* Sc$_{2}$Mg$_{2}$Ru (I4/mmm): DFT (r2SCAN) imaginary part of the interband dielectric function at 0.5 eV 78, imaginary part of the interband dielectric function at 0.75 eV 31, imaginary part of the interband dielectric function at 1 eV 27, imaginary part of the interband dielectric function at 1.25 eV 32, imaginary part of the interband dielectric function at 1.5 eV 28, imaginary part of the interband dielectric function at 2 eV 19
* ScMg4Zn7 (P3m1): DFT (r2SCAN) imaginary part of the interband dielectric function at 0.5 eV 126, imaginary part of the interband dielectric function at 0.75 eV 91, imaginary part of the interband dielectric function at 1 eV 64, imaginary part of the interband dielectric function at 1.25 eV 48, imaginary part of the interband dielectric function at 1.5 eV 43, imaginary part of the interband dielectric function at 2 eV 32
* Ti3NbSn2C2 (P3m1): DFT (r2SCAN) imaginary part of the interband dielectric function at 3 eV 14, imaginary part of the interband dielectric function at 5 eV 13
* Zr$_{5}$AlSn$_{3}$ (P6$_{3}$/mcm): DFT (r2SCAN) imaginary part of the interband dielectric function at 0.5 eV 43, imaginary part of the interband dielectric function at 0.75 eV 34, imaginary part of the interband dielectric function at 1 eV 23, imaginary part of the interband dielectric function at 1.25 eV 19, imaginary part of the interband dielectric function at 1.5 eV 22, imaginary part of the interband dielectric function at 2 eV 20
* Rh$_{6}$B$_{2}$P (C2/m): DFT (r2SCAN) imaginary part of the interband dielectric function at 3 eV 13, imaginary part of the interband dielectric function at 5 eV 8.7
* LiLa$_{2}$Rh$_{4}$As$_{3}$ (P$\bar{4}$m2): DFT (r2SCAN) imaginary part of the interband dielectric function at 0.5 eV 34, imaginary part of the interband dielectric function at 0.75 eV 35, imaginary part of the interband dielectric function at 1 eV 32, imaginary part of the interband dielectric function at 1.25 eV 28, imaginary part of the interband dielectric function at 1.5 eV 21, imaginary part of the interband dielectric function at 2 eV 16
* Ca$_{2}$Pt$_{4}$GeSi$_{3}$ (P$\bar{4}$m2): DFT (r2SCAN) imaginary part of the interband dielectric function at 0.5 eV 42, imaginary part of the interband dielectric function at 0.75 eV 59, imaginary part of the interband dielectric function at 1 eV 46, imaginary part of the interband dielectric function at 1.25 eV 31, imaginary part of the interband dielectric function at 1.5 eV 23, imaginary part of the interband dielectric function at 2 eV 12
* AgAu$_{5}$Ga$_{2}$ (Immm): DFT (r2SCAN) imaginary part of the interband dielectric function at 0.5 eV 68, imaginary part of the interband dielectric function at 0.75 eV 44, imaginary part of the interband dielectric function at 1 eV 32, imaginary part of the interband dielectric function at 1.25 eV 28, imaginary part of the interband dielectric function at 1.5 eV 23, imaginary part of the interband dielectric function at 2 eV 12
* BaPd (Cmcm): DFT (r2SCAN) imaginary part of the interband dielectric function at 0.5 eV 30, imaginary part of the interband dielectric function at 0.75 eV 25, imaginary part of the interband dielectric function at 1 eV 25, imaginary part of the interband dielectric function at 1.25 eV 23, imaginary part of the interband dielectric function at 1.5 eV 15, imaginary part of the interband dielectric function at 2 eV 12
* BaLa$_{8}$Co$_{4}$ (I4/m): DFT (r2SCAN) imaginary part of the interband dielectric function at 0.5 eV 79, imaginary part of the interband dielectric function at 0.75 eV 56, imaginary part of the interband dielectric function at 1 eV 42, imaginary part of the interband dielectric function at 1.25 eV 30, imaginary part of the interband dielectric function at 1.5 eV 24, imaginary part of the interband dielectric function at 2 eV 19
* AuGaBi3 (Ima2): r²SCAN+rVV10 imaginary part of the interband dielectric function at 0.5 eV 116, imaginary part of the interband dielectric function at 0.75 eV 80, imaginary part of the interband dielectric function at 1 eV 68, imaginary part of the interband dielectric function at 1.25 eV 59, imaginary part of the interband dielectric function at 1.5 eV 43, imaginary part of the interband dielectric function at 2 eV 27
* La2IrPd3Sn4 (P-4m2): DFT (r2SCAN) imaginary part of the interband dielectric function at 0.5 eV 78, imaginary part of the interband dielectric function at 0.75 eV 39, imaginary part of the interband dielectric function at 1 eV 24, imaginary part of the interband dielectric function at 1.25 eV 18, imaginary part of the interband dielectric function at 1.5 eV 19, imaginary part of the interband dielectric function at 2 eV 13
* SrCu$_{4}$Ag$_{8}$ (I4/mmm): DFT (r2SCAN) imaginary part of the interband dielectric function at 0.5 eV 90, imaginary part of the interband dielectric function at 0.75 eV 52, imaginary part of the interband dielectric function at 1 eV 39, imaginary part of the interband dielectric function at 1.25 eV 22, imaginary part of the interband dielectric function at 1.5 eV 11, imaginary part of the interband dielectric function at 2 eV 5.4
* NaLaPd2In4 (Amm2): DFT (r2SCAN) imaginary part of the interband dielectric function at 3 eV 12, imaginary part of the interband dielectric function at 5 eV 5.1
* Y$_{3}$Au$_{7}$Si$_{4}$ (C2/m): DFT (r2SCAN) imaginary part of the interband dielectric function at 0.5 eV 41, imaginary part of the interband dielectric function at 0.75 eV 34, imaginary part of the interband dielectric function at 1 eV 24, imaginary part of the interband dielectric function at 1.25 eV 26, imaginary part of the interband dielectric function at 1.5 eV 26, imaginary part of the interband dielectric function at 2 eV 23
* W$_{2}$Mo (Fmmm): DFT (r2SCAN) imaginary part of the interband dielectric function at 0.5 eV 26, imaginary part of the interband dielectric function at 0.75 eV 27, imaginary part of the interband dielectric function at 1 eV 22, imaginary part of the interband dielectric function at 1.25 eV 18, imaginary part of the interband dielectric function at 1.5 eV 19, imaginary part of the interband dielectric function at 2 eV 28
* UCoAl (P$\bar{6}$2m): DFT (r2SCAN) imaginary part of the interband dielectric function at 0.5 eV 58, imaginary part of the interband dielectric function at 0.75 eV 42, imaginary part of the interband dielectric function at 1 eV 34, imaginary part of the interband dielectric function at 1.25 eV 41, imaginary part of the interband dielectric function at 1.5 eV 35, imaginary part of the interband dielectric function at 2 eV 29
* MoNi$_{5}$ (P$\bar{6}$2m): DFT (r2SCAN) imaginary part of the interband dielectric function at 3 eV 20, imaginary part of the interband dielectric function at 5 eV 6.7
* Dy2Zn17 (R-3m): DFT (r2SCAN) imaginary part of the interband dielectric function at 0.5 eV 90, imaginary part of the interband dielectric function at 0.75 eV 66, imaginary part of the interband dielectric function at 1 eV 43, imaginary part of the interband dielectric function at 1.25 eV 30, imaginary part of the interband dielectric function at 1.5 eV 28, imaginary part of the interband dielectric function at 2 eV 28
* Rh$_{5}$IrS$_{8}$ (F$\bar{4}$3m): DFT (r2SCAN) imaginary part of the interband dielectric function at 3 eV 10, imaginary part of the interband dielectric function at 5 eV 8.2
* V$_{2}$CoIr (P4/mmm): DFT (r2SCAN) imaginary part of the interband dielectric function at 0.5 eV 46, imaginary part of the interband dielectric function at 0.75 eV 33, imaginary part of the interband dielectric function at 1 eV 32, imaginary part of the interband dielectric function at 1.25 eV 40, imaginary part of the interband dielectric function at 1.5 eV 41, imaginary part of the interband dielectric function at 2 eV 44
* ScZr$_{5}$In$_{2}$ (Pbam): DFT (r2SCAN) imaginary part of the interband dielectric function at 0.5 eV 88, imaginary part of the interband dielectric function at 0.75 eV 67, imaginary part of the interband dielectric function at 1 eV 48, imaginary part of the interband dielectric function at 1.25 eV 37, imaginary part of the interband dielectric function at 1.5 eV 29, imaginary part of the interband dielectric function at 2 eV 20
* La$_{4}$NiAl$_{12}$ (Im$\bar{3}$m): DFT (r2SCAN) imaginary part of the interband dielectric function at 0.5 eV 73, imaginary part of the interband dielectric function at 0.75 eV 63, imaginary part of the interband dielectric function at 1 eV 37, imaginary part of the interband dielectric function at 1.25 eV 33, imaginary part of the interband dielectric function at 1.5 eV 33, imaginary part of the interband dielectric function at 2 eV 28
* Sc$_{8}$P$_{3}$Se$_{4}$ (C2/m): DFT (r2SCAN) imaginary part of the interband dielectric function at 0.5 eV 53, imaginary part of the interband dielectric function at 0.75 eV 30, imaginary part of the interband dielectric function at 1 eV 21, imaginary part of the interband dielectric function at 1.25 eV 13, imaginary part of the interband dielectric function at 1.5 eV 9.2, imaginary part of the interband dielectric function at 2 eV 5.3